First-principles data

Formula	Functional	Remark	Hole barrier from the first layer into the second [eV]
AlN/InxAl1−xN (x = 0.125) grown on In0.03Ga0.97N(0001)	HSE06 with spin–orbit coupling	this method failed a lab check: barrier for holes	0.0547